Calculated properties

- Cl3Pu(0001) slab [P63/m, #176], 8.3 Å thick: DFT-PBEsol highest spin magnetic moment among all atomic sites 4.678 μ_B
- CoC4N2H8O4 [C2/m, #12], atomically thin sheet, 1 monolayer: r²SCAN+rVV10 highest spin magnetic moment among all atomic sites 2.644 μ_B
- Hf3PtS8, V_Hf^× (site 1 of 2) in a sheet, 36-atom host supercell: HLE16 highest spin magnetic moment among all atomic sites 0.447 μ_B
- Cs2F5MoO(100) slab [I4mm, #107], 9.7 Å thick: r²SCAN+D3(BJ) highest spin magnetic moment among all atomic sites 0.522 μ_B
- H8Mn4O19P4S [P1, #1]: HLE17 (remark: not the ground state) highest spin magnetic moment among all atomic sites 4.016 μ_B
- GdO4V, slab cut parallel to the (100) plane, thickness ≈ 7 Å, S substituted for the outermost O: HISS highest spin magnetic moment among all atomic sites 6.928 μ_B
- Cl2Cs2F4Rh(100) slab [I4/mmm, #139], 13.8 Å thick: r²SCAN+D3(BJ)-ATM highest spin magnetic moment among all atomic sites 0.664 μ_B
- Ba2N2Ni(001) slab [I4/mmm, #139], 18.9 Å thick: r²SCAN+rVV10 highest spin magnetic moment among all atomic sites 1.080 μ_B
- L12 MnNi3 [Pm-3m]: vdW-DF-cx highest spin magnetic moment among all atomic sites 3.143 μ_B; vs measured: ordered moment 3.18 μB (powder, for Mn, ordered, W = 0.905, neutron diffraction)
- CdCo2F6 [P-31m], (10-10) surface, 13.4 Å film: DFT-PBEsol highest spin magnetic moment among all atomic sites 2.629 μ_B
- In2VO5 [Cmcm]: r²SCAN+D3(BJ)-ATM highest spin magnetic moment among all atomic sites 0.842 μ_B
- Sr4RuGaO8 [Cmmm]: optB86b-vdW (remark: not the ground state) highest spin magnetic moment among all atomic sites 1.865 μ_B
- BGa2P3 [P3m1, #156], V_B^× (site 2 of 2), 48-atom host supercell: DD-r²SCANH highest spin magnetic moment among all atomic sites 0.139 μ_B
- CsSe2V(001) slab [C2/c, #15], 5.3 Å thick: r²SCAN+rVV10 highest spin magnetic moment among all atomic sites 1.863 μ_B
- MnO5SiZn [P-1, #2]: r²SCAN+rVV10 (remark: not the ground state) highest spin magnetic moment among all atomic sites 2.641 μ_B
- Cs2AgFeCl6 [Fm-3m], (110) surface, 7.1 Å film: DFT-HSE06 (remark: not the ground state) highest spin magnetic moment among all atomic sites 4.125 μ_B
- CrKO2(11-20) slab [P63/mmc, #194], 7.6 Å thick: DFT-PBEsol (remark: not the ground state) highest spin magnetic moment among all atomic sites 2.534 μ_B
- Co2YZr(110) slab [P4/mmm, #123], 4.5 Å thick: DFT-HSE06 (remark: doubtful: the result may have an error that comes from the set-up or the analysis) highest spin magnetic moment among all atomic sites 1.640 μ_B
- BeLa3CrS7 [P63]: AM05+U (remark: not the ground state) highest spin magnetic moment among all atomic sites 3.181 μ_B
- CoO2Se2Sr2Zn [Cm, #8]: GAM highest spin magnetic moment among all atomic sites 2.233 μ_B
- CsI6MnRb [F-43m, #216]: AM05+U highest spin magnetic moment among all atomic sites 4.339 μ_B
- LiH2N, neutral H vacancy in a sheet, 48-atom cell: LAK (remark: doubtful: the result may have an error that comes from the set-up or the analysis) highest spin magnetic moment among all atomic sites 0.614 μ_B
- FeGaHfIr(110) slab [F-43m, #216], 6.5 Å thick: HSE03 highest spin magnetic moment among all atomic sites 2.785 μ_B
- CoO6ReSr2(010) slab [P21/c, #14], 5.5 Å thick: HISS (remark: not the ground state) highest spin magnetic moment among all atomic sites 2.485 μ_B